Calculated properties

Calculations on CH2CN* → CHCN* + H* on Co/Si-terminated CoSi2(110) with RPBE//rev-vdW-DF2 yield a transition-state energy relative to the adsorbed reactant of 0.81 eV.

Calculations on a vanadium substitutional on aluminum in rhombohedral LaAlO3 (total magnetization (μB): 0 for q = +2, 1 for q = +1) with HSE (remark: such energies were too low in their lab check) yield a photon energy of vertical emission on electron capture at charge +2, if radiative of 2.94 eV, a vertical photoionization energy for electron emission from charge state +1 of 4.80 eV, a vertical luminescence energy for valence-band hole capture, initial defect charge +1 of 0.67 eV and a vertical photoionization energy for hole emission from charge state +2 of 2.53 eV.

Calculations on a surface O atom (bonded to 3 Zn, and to Mo of the adsorbate; 0.1 Å above the adsorbate-free surface's top heavy atom) beside intact adsorbed MoO2Cl2 on clean wz-ZnO(10-10) surface (surface coverage 0.75 nm⁻²) with HSE06 ΔSCF on r2SCAN+rVV10 geometries (remark: its lab check passed, but had no case like this; partly dissociated, with a bond stretched by over 18%; at best metastable, as a reacted form is lower) yield a BE(O 1s) relative to E_vac of the surface prior to adsorption (single-line experimental calibration) of 536.45 eV and a XPS chemical shift of O 1s from the substrate component of 1.07 eV.

Calculations on a Zn atom (bonded to 4 O; 2.41 Å from the defect) at an O vacancy with one H 3.7 Å away (charge -1; as H on metal; the missing O was bonded to 4 Zn; the metals nearest to the vacant site are Zn at 1.3 Å, Zn at 1.7 Å, Zn at 1.7 Å, Zn at 2.8 Å and In at 3.3 Å) in a-InZnO (In:Zn = 1:3) with r²SCAN (remark: such values missed their lab check; a learned potential made the glass; it may ionize in a larger cell; metals trap two of the electrons, and in HSE06 such forms are almost never as stable as charge +1; includes a lasting rearrangement of the glass) yield a ⁶⁷Zn quadrupole coupling constant (C_Q) of 31.0 MHz and a quadrupolar asymmetry parameter ηQ of 0.27.

With harmonic transition-state theory on r2SCAN+rVV10//rev-vdW-DF2, we obtain for the H2O2* → OOH* + H* step on the (111) facet of Ir precovered with 1.9 hfac per nm² (1.61 nm² cell, hfac: hexafluoroacetylacetonate) (remark: the same calculation in rev-vdW-DF2 missed its lab check on clean surfaces' barriers; an adsorbed state may be short-lived; the barrier may be far too high, as the path may not begin at the reactant's lowest pose; only an estimate, as no saddle converged; may be too fast, as any rise to the separated fragments isn't counted; a reactant or product has no intact minimum; further bonds break past the saddle) a log10(k1/s⁻¹), forward step, T = 200 °C of 6.5, a log10(k1/s⁻¹), forward step, T = 300 °C of 7.6 and a log10(k1/s⁻¹), forward step, T = 400 °C of 8.4.

Calculations on cubic BN (F-43m) with Ge on 1.56% of the N sites (1.3×10²¹ cm⁻³) (periodic array of neutral dopants, at the undoped r2SCAN lattice, site symmetry 3m, no spin-orbit coupling) with r²SCAN (remark: not checked against measurements; another form is close in energy, and other methods may prefer it) yield a calculated mean energy of the second-lowest minority-spin Ge p level in the gap (above the valence band edge) of 2.78 eV, a calculated bottom of the second-lowest minority-spin Ge p level in the gap (above the valence band edge) of 2.63 eV, a calculated top of the second-lowest minority-spin Ge p level in the gap (above the valence band edge) of 3.01 eV, a filling of the second-lowest minority-spin Ge p level in the gap of 0.0 % and a share on Ge of the second-lowest minority-spin Ge p level in the gap of 36 %.

With HSE, we obtain for a substitutional H on an O site in amorphous indium tin oxide (In/Sn = 5/1) (remark: a learned potential made the glass; not checked against measurements) a site-to-site standard deviation of the H incorporation energy into the vacancy from H2 gas, per H, q = 0 (empty) and q = +1 (filled), EF at the CBM of 0.88 eV and a site-to-site standard deviation of the H incorporation energy into the vacancy from H2 gas, per H, q = +2 (empty) and q = +1 (filled), EF at the CBM of 0.43 eV.

With r2SCAN + T-matrix, we obtain for Cl on Sb's site in AlSb (space group F-43m) (neutral, Cl relaxed off the site, like an interstitial beside a vacancy) (remark: not checked against measurements) a lowest resonant phonon-scattering frequency, sharp or broad, from the scattering phase shifts of 3.1 THz.

With r2SCAN + transition-state theory with a kT/h prefactor, we obtain for a Si dangling bond (backed by two Si and one Ge, a centre of the Pb family) near the interface of SiO2 on Si0.75Ge0.25(001) coherently strained to Si (0.9 Å into the Si0.75Ge0.25 from interface 1, total charge 0, reaction: Si-H + H2S → Si-SH + H2) (remark: one path at one site in one model; the reactants have a lower arrangement; not checked against measurements) a lg(kf/s⁻¹), ZPE-corrected, at 125 °C of -0.3 and a lg(kf/s⁻¹), ZPE-corrected, at 400 °C of 5.3.

With r2SCAN+rVV10, we obtain for HBr adsorbed on bare zinc-blende ZnS(110) (coverage 0.82 per nm², intact) (remark: this method missed its lab check; at best metastable, as a reacted form is lower in r2SCAN+rVV10) an adsorbate binding energy Eb (more negative = stronger binding) of -0.43 eV.

With PBEsol on r2SCAN+rVV10 geometries, we obtain for the short-circuited TiN(111)/Pca2_1-Hf0.5Zr0.5O2(001)/TiN(111) heterostructure with each electrode terminated by its N plane (8 cation planes thick, ordered alloy, rock-salt TiN strained to fit the film, abrupt single-domain model, polarization counted from cubic fluorite, with 1/2 O added and 1/2 H added for each outermost cation at its top interface, polarized away from the top interface) (remark: not checked against measurements; an electrode reconstructed; an electrode reconstructed in the reference capacitor) a top-interface CBO shift from the stoichiometric-interface value of 0.52 eV.

Calculations on an O atom (bonded to 1 In and 2 Ga; 2.90 Å from the defect) (the higher in shift of 2 such) at an O vacancy holding two H (charge 0; as two H on metals; the missing O was bonded to 2 In and 1 Ga; nearest metals Ga at 1.9 Å, Ga at 2.7 Å, In at 2.9 Å, Ga at 3.2 Å and In at 3.3 Å) in a-InGaO (In:Ga = 1:2) with r²SCAN (remark: not checked against measurements; a learned potential made the glass; with the core hole its sign may differ) yield an O 1s binding energy shift in the initial-state approximation, relative to the O mean in the pristine film of 0.23 eV and a change in the atom's initial-state O 1s binding energy on introducing the defect of -0.10 eV.

With GGA-PBEsol, we obtain for polar o-Hf0.75Zr0.25O2 with 6.25% of the cations replaced by Ca and 3.12% of the O sites left vacant as compensation (0 GPa, Hf23Zr7Ca2O62 quasirandom supercell, single configuration, single domain, 1-axis on the long axis, 3-axis on the polarization vector as defined from cubic fluorite) (remark: not checked against measurements) a C44 of 81 GPa, a C55 of 75 GPa and a C66 of 106 GPa.

With r²SCAN, we obtain for P on In's site next to interstitial H in zinc-blende InP (space group F-43m) (charge +1, C3v symmetry, local vibrational mode: the 4th highest of 9 found about its light atoms) (remark: further local modes may be missing) a fractional contribution of the defect's phosphorus atom to the kinetic energy of the mode of 0.33, a highest proportion of the mode's vibrational kinetic energy localised on any one of the 3 P neighbours 2.27 Å from the P of the defect of 0.21, a mode kinetic energy fraction on the 2nd largest contributor of the 3 P neighbors 2.27 Å from the defect's P of 0.20, a weight in the mode's kinetic energy distribution (KED) of a single P at 2.27 Å from the defect P, 3rd highest of 3 such atoms of 0.19 and a vibration angle of the defect's P atom from a ⟨111⟩ direction of 3 deg.

Calculations on polar o-HfO2 with 6.25% of the cations replaced by Gd and 1.56% of the O sites left vacant as compensation (ε = -3% (biaxial), (001) film, Hf30Gd2O63 SQS supercell, uniform P reversal, oxygen moving across the cation planes via a Pbcm structure) with GGA-PBEsol (remark: not checked against measurements) yield an energy of the switched state relative to the initial state, with the dopant sites unchanged of 2.6 meV per formula unit and a Ps = ΔP/2 along the c axis of 66.1 μC/cm2.

With binary-encounter-Bethe (BEB) theory on G0W0 levels//ωB97X-D3(BJ), we obtain for gaseous TaCl3 (name: tantalum trichloride) (remark: not checked against measurements; a ground state's spin is unsure; spin-contaminated) a total electron-impact ionization cross section at 50 eV of 14.8 Å², a total electron-impact ionization cross section at 70 eV of 15.2 Å², a total electron-impact ionization cross section at 100 eV of 14.5 Å², a total electron-impact ionization cross section at 200 eV of 11.1 Å², a total electron-impact ionization cross section at 500 eV of 6.37 Å² and a total electron-impact ionization cross section at 1000 eV of 3.82 Å².

Calculations on a nearest-neighbor N_O–F_O pair in rutile SnO2 (charge 0, C2v symmetry, local vibrational mode: the highest of 3) with HSE06 at r2SCAN's lattice (remark: its lab check passed, but had no case like this; may lie within the host's longitudinal optical band) yield a harmonic frequency of 817 1/cm.

With DD-PBE0 on HSE06 geometries, we obtain for a nearest-neighbor P_Si–La_Hf pair in Hf1 O4 Si1 (space group I41/amd, no. 141) (charge -1, spin 1/2, about C1 symmetry, nucleus: Hf with 8 O at 2.11 to 2.27 Å, 3.68 Å from the atom with the most spin) (remark: this charge is never the stable one; the isotropic part lacks core polarization) an isotropic hyperfine coupling constant of ¹⁷⁷Hf of 6.63 MHz and a ¹⁷⁷Hf dipolar HFC A_dip (A∥ = A_iso + 2A_dip) of 0.51 MHz.

With HSE, we obtain for a nearest-neighbor Va_La–Hf_La pair in A-type La2O3 (charge +1, spin 1/2, about C1 symmetry, nucleus: La with 7 O at 2.26 to 2.81 Å, 3.35 Å from the atom with the most spin) (remark: a lower, rearranged state exists; the isotropic part lacks core polarization) a principal ¹³⁹La hyperfine coupling of smallest magnitude of 2.47 MHz, a principal ¹³⁹La hyperfine coupling of second-largest magnitude of 2.73 MHz and a principal ¹³⁹La hyperfine coupling of largest magnitude of 32.2 MHz.

With HSE06 ΔSCF on r2SCAN+rVV10 geometries, we obtain for a Hf atom (bonded to 4 F, and to 2 O of the surface) of intact adsorbed HfF4 on F-terminated amorphous SiO2 (4.1 F nm⁻²) (surface coverage 0.69 nm⁻²) (remark: its lab check passed, but had no case like this; one small patch, and a learned potential made the glass; the surface is metastable, as it has a lower form; its calibration, in a metal, may not carry over; less sure for a transition metal in a compound) a BE(Hf 4f7/2) relative to E_vac of the surface prior to adsorption (single-line experimental calibration) of 23.98 eV.

With HSE, we obtain for a nearest-neighbor O_i–Al_Si pair in Si (total magnetization (μB): 1 for q = 0, 0 for q = -1) (remark: one charge is never the lowest (negative U)) an acceptor ionization energy (0/-1) of 0.20 eV and a (0/-1) charge transition level below the CBM of 0.94 eV.

Calculations on an O atom (bonded to 3 Ga at 1.81 to 2.01 Å) in amorphous In-Ga oxide (In:Ga = 1:5) (defect-free, quenched sample 8) with HSE06 on r2SCAN geometries (remark: such values missed their lab check; a learned potential made the glass) yield a ¹⁷O NMR quadrupolar coupling parameter C_Q of 5.32 MHz.

With LDA, we obtain for a single quintuple layer of AlInS3 in the α-In2Se3 type with S-Al-S-In-S atomic sheets from the bottom (polar form = fourfold metal below, reversed form = fourfold metal above, evaluated at the polar form's lattice) (remark: not checked against measurements) a valence-band maximum (VBM) vs. vacuum above the slab of -5.723 eV and an energy of the conduction band bottom with the top-side vacuum level set to zero of -4.080 eV.

Calculations on gaseous CBrI2 (name: bromodiiodomethyl radical) with G0W0@ωB97X-D3(BJ)//ωB97X-D3(BJ) (remark: not checked against measurements) yield a vertical ionization energy from occupied level 13 (counted from the HOMO, degenerate levels as one) of 17.8 eV, a vertical ionization energy from occupied level 14 (counted from the HOMO, degenerate levels as one) of 18.5 eV, a vertical ionization energy from occupied level 15 (counted from the HOMO, degenerate levels as one) of 21.8 eV, a vertical ionization energy from occupied level 16 (counted from the HOMO, degenerate levels as one) of 23.2 eV and a vertical ionization energy from occupied level 17 (counted from the HOMO, degenerate levels as one) of 26.1 eV.

With r2SCAN on HSE06 geometries, we obtain for Al on C's site next to O on C's site in C (space group Fd-3m) (charge 0, spin 1/2, about Cs symmetry, nucleus: C with 4 C at 1.50 to 1.55 Å, 1.5 Å from the atom with the most spin) (remark: in a test radical the isotropic part was over 25% off the all-electron value) an isotropic ¹³C hyperfine coupling constant of -24.4 MHz and a dipolar ¹³C hyperfine coupling constant T (A∥ = a_iso + 2T) of -0.70 MHz.

Calculations on extra O atom at an interstitial site near the amorphous ZrO2/amorphous Al2O3 interface (d = 5.3 Å from interface 1 into the a-ZrO2, q = +2: bonded to 3 Zr, q = -2: bonded to 3 Zr, Fermi level at the valence-band maximum of amorphous ZrO2, relative to O2 molecules) with HISS (remark: one site in one model; its depth differs with its charge; not checked against measurements) yield a defect formation energy E_f for q = +1 of -0.73 eV and a defect formation energy E_f for q = -1 of 3.41 eV.

With HSE06-D3(BJ)//r2SCAN+rVV10, we obtain for the reaction Cu(SCH3)* + Cl* + CH3SH(g) → Cu(SCH3)2* + HCl(g) at a top Cu atom (originally bonded to 4 Cl) on (001) surface of CuCl2 (lateral cell area of 1.67 nm²) (remark: not checked against measurements; a lower magnetic state may exist) a reaction energy of the ligand's uptake of -0.20 eV.

Calculations on the O atom (of those within 4 Å) whose 1s level changes most at an O vacancy (charge +2) in amorphous oxide with a metal composition of In:Ga:Zn = 2:3:1 with r2SCAN with a full core hole (remark: such values missed their lab check; a learned potential made the glass; some sites include a lasting rearrangement of the glass) yield an O K-edge XAS centroid (528–548 eV, 1 eV broadening, calibrated to the measured ZnO peak), averaged over the 8 sites bonded to 2 In and 1 Ga of 538.48 eV, a centroid of the O K-edge X-ray absorption spectrum between 528 and 548 eV, broadened by 1 eV, aligned to the experimental peak of ZnO and averaged over the 5 sites where O is coordinated by 2 In, 1 Ga and 1 Zn of 538.16 eV, an O K-edge XAS centroid (528–548 eV, 1 eV broadening, calibrated to the measured ZnO peak), averaged over the 7 sites bonded to 1 In and 2 Ga of 538.56 eV, a centroid of the O K-edge X-ray absorption spectrum between 528 and 548 eV, broadened by 1 eV, aligned to the experimental peak of ZnO and averaged over the 4 sites where O is coordinated by 1 In, 2 Ga and 1 Zn of 538.62 eV, an O K-edge XAS onset shift vs. the same atom without the defect (mean of 36 sites) of -0.03 eV and a displacement of the oxygen K-edge absorption threshold energy from the same atom's defect-free value, minimum over 36 sites of -1.39 eV.

With optB88-vdW//rev-vdW-DF2, we obtain for Ru(acac)2(CO)2 adsorbed on Ru(0001) precovered with 5.0 CH3 per nm² (1.59 nm² cell, acac: acetylacetonate) (remark: the same calculation in rev-vdW-DF2 missed its lab check on clean surfaces) an adsorption energy ΔE_ads (exothermic negative) of -1.93 eV and a weakening of adsorption relative to the clean surface (positive if weaker) of 0.83 eV.

Calculations on a substitutional H on an O site in amorphous gallium zinc oxide (Ga/Zn = 1/5) (averaged over sites) with HISS + transition-state theory with r2SCAN prefactors (remark: a learned potential made the glass; not checked against measurements) yield a log10 of the hop rate (s⁻¹) for the lowest-barrier jump of metal-bound H to form a hydroxyl, charge state +1, 100 °C of -7.7, a log10 of the hop rate (s⁻¹) for the lowest-barrier jump of metal-bound H to form a hydroxyl, charge state +1, 250 °C of -1.8 and a log10 of the hop rate (s⁻¹) for the lowest-barrier jump of metal-bound H to form a hydroxyl, charge state +1, 400 °C of 1.6.

With r2SCAN+rVV10, we obtain for the reaction Al-O + NH3 → Al-NH2 + H-O of one molecule with one Al-O bond in Al2SiO5 (amorphous) (one site chosen for a low-lying TS, d(Al–O) = 1.7 Å, ∠Al–O–Al = 126°, 4 O on the attacked Al, 2 Al on the leaving O) (remark: barely checked against measurements; a learned potential made the glass; other bonds change too; probably about 0.2 eV too low, to judge by coupled cluster on molecules; the search is unsure in glasses with a metal; includes the molecule's move from another atom, where it may react more easily; the attacked bond doesn't fully break) an activation energy relative to the molecule's lowest-energy state next to the bond of 0.75 eV.

Calculations on CH2CHCC* → CHCHCC* + H* on Si/Ti-terminated Ti5Si3(0001) with r2SCAN+rVV10//rev-vdW-DF2 (remark: not checked against measurements; run without spin, with rev-vdW-DF2's change with spin added; the program warned about an electronic state) yield a reaction energy E_rxn, non-interacting separate adsorbates of -0.82 eV.